La4NiZn in P21/m by r2SCAN => nearest neighbours (La–Ni) 2.82 Å, nearest neighbours (La–Zn) 3.07 Å
Ag8Zn2In in C2/m by r2SCAN => states at the Fermi level 0.25 per eV per atom
SrTeS2 in C2/c by r2SCAN => r2SCAN gap without the coupling 0.91 eV
Ba$_{3}$Pu$_{4}$O$_{12}$ in C2/m, no. 12 by r2SCAN+U => nearest neighbours (Pu–O) 2.12 Å, nearest neighbours (Ba–O) 2.82 Å
ZrTi in Pmma by r2SCAN => electrons per atom (filled shells, Zr 4d) 3.3, band centre from the Fermi level (filled shells, Zr 4d) -1.62 eV, electrons per atom (filled shells, Ti 3d) 2.8, band centre from the Fermi level (filled shells, Ti 3d) -1.33 eV
Sc$_{2}$Cu$_{4}$Ga$_{3}$Al in P$\bar{4}$m2, no. 115 by r2SCAN (remark: metallic, and in good metals electrons carry most of the heat) => bulk over shear modulus 4.00, longitudinal sound speed 4.87 km/s, transverse sound speed 2.11 km/s, mean sound speed 2.38 km/s, Debye temperature 283 K, minimum lattice thermal conductivity 0.81 W/(m K)
Th3B2N3 in Cmmm by r2SCAN => theoretical band gap 0.00 eV
La$_{3}$ZnO in Cmcm, no. 63 by r2SCAN+rVV10 => bulk modulus 58 GPa
LaNiSi in P6$_{3}$/mmc, no. 194 by r2SCAN => nearest neighbours (Ni–Si) 2.33 Å, nearest neighbours (La–Ni) 3.20 Å
CsTiP2O7 in P21/c by r2SCAN+U shifted to the HSE06 gap => onset of direct absorption at 1 per μm 3.32 eV, theoretical onset above band gap 0.22 eV, onset of direct absorption at 10 per μm 6.01 eV, direct absorption at 589 nm 0.00 per μm, efficiency of an ideal solar cell 0.5 μm thick by direct absorption 0.9 %
C$_{6}$H$_{10}$NNaO$_{9}$S in P$\bar{1}$, no. 2 by r2SCAN+rVV10 => nearest neighbours (Na–O) 2.29 Å
KAgS$_{2}$O$_{7}$ in P$\bar{1}$, no. 2 by r2SCAN => electron density of states mass 0.68 m_e, effective density of conduction states at 300 K 1.4e+19 per cm³, distance to the next conduction band 1.88 eV, hole mass 3.3 m_e, hole density of states mass 12 m_e, effective density of valence states at 300 K 1.1e+21 per cm³
Ir$_{5}$CuZn$_{6}$ in Cmmm, no. 65 by r2SCAN => absorption of a small sphere in water (400 to 700 nm) 18 μm²/μm³, absorption of a small sphere in water (700 to 1350 nm) 5.9 μm²/μm³
perovskite copper selenite by r2SCAN => elastic constant (C44) 51.7 GPa, elastic constant (C55) 24.3 GPa, elastic constant (C66) 56.9 GPa
CaIrGaSn in Amm2, no. 38 by r2SCAN => states at the Fermi level per eV per atom of its element (Ca 3d) 0.26, states at the Fermi level per eV per atom of its element (Ir 5d) 0.40, states at the Fermi level per eV per atom of its element (Ga 4s) 0.037, states at the Fermi level per eV per atom of its element (Ga 4p) 0.32, states at the Fermi level per eV per atom of its element (Sn 5s) 0.030, states at the Fermi level per eV per atom of its element (Sn 5p) 0.37
La$_{2}$ZrPt$_{3}$Ge$_{4}$ in P$\bar{4}$m2, no. 115 by r2SCAN => bulk modulus 124 GPa